Simulation summary

TaSn2PtTe8 (space group P3m1, #156); revTPSS; DOS within ~0.4 eV of EF: 0.493 states/eV per atom
ZrNbSe3Te (space group Pm, #6), +3% (001) biaxial strain; r2SCAN+rVV10; DOS within ~0.4 eV of EF: 0.563 states/eV per atom; energy difference ΔE with respect to the unstrained lattice: 18.03 meV atom⁻¹; mean in-plane stress σ∥ (positive = tensile): 3.538 GPa
MnCu3Te4 (space group P-43m); r²SCAN (remark: doubtful); G_Hill: 14.91 GPa; E_VRH: 38.61 GPa; orbital part of the moment on the most strongly magnetic element: 0.048 μ_B; Poisson's ratio (Hill): 0.295; longitudinal sound velocity vl (polycrystalline): 2.847 km s⁻¹; aggregate shear-wave velocity VS: 1.536 km s⁻¹
Li3MgTl4 (space group P-4m2, #115); PET-OMAD-S (machine-learned potential); atomic volume: 22.6 A^3/atom
Rh4Pt6NiRu (space group P-1); vdW-DF2; DOS within ~0.4 eV of EF: 1.479 states/eV per atom; spin polarisation of the electronic states near the Fermi level: -0.21 %; largest single-site spin moment (m_max): 0.062 μ_B
HgCdSTe (space group R3m); optB88-vdW; single-crystal elastic constant C44: 7.93 GPa; Poisson's ratio (Hill): 0.381; longitudinal sound velocity vl (polycrystalline): 2.980 km s⁻¹; aggregate shear-wave velocity VS: 1.305 km s⁻¹; Debye characteristic temperature from elastic data: 138.4 K
RbICl2 (space group P63/mmc, #194); MACE-MPA-0 (machine-learned potential) (remark: without LO-TO splitting); highest-frequency Γ mode without LO–TO splitting: 308 cm^-1
C4H12Br4FeP (space group F-43m, #216), under an applied pressure of 1.5 GPa; LDA; magnetization M: 0.23 μB/atom